Computed values

When GaAl2Se3 (C2/m, No. 12) is calculated with rev-vdW-DF2, the volume is 25.2 Å³/atom.

When BeCdPb2S4 (P3m1, No. 156) is calculated with DFT-r2SCAN, the hole mass (harmonic mean over directions) is 1.256 m_e.

When Al2Rb2As2O (C2/m, No. 12) is calculated with DFT-PBEsol, the extinction coefficient at 193 nm is 2.034.

We ran DFT-PBEsol on Rh4Cu2In2BC (I4/mmm) and found that its bulk modulus is 203 GPa.

When CuSnCl3 (Pm) is calculated with DFT (LDA), the formation energy is -0.90 eV/atom.

When PbCdAu2S3Te (Cm, No. 8) is calculated with DFT-r2SCAN (remark: doubtful: the cell's symmetry or starting geometry may have kept it from a lower structure), the density of states within about 0.2 eV of the Fermi level is 0.449 states/eV per atom.

When In2TeS4 (C2/m, No. 12) is calculated with HSE06+D3, the volume is 27.4 Å³/atom.

We ran PBEsol+D3 on ordered Zn0.5Cd0.5SiAs2 (I-4, No. 82) and found that its formation energy is -0.12 eV/atom.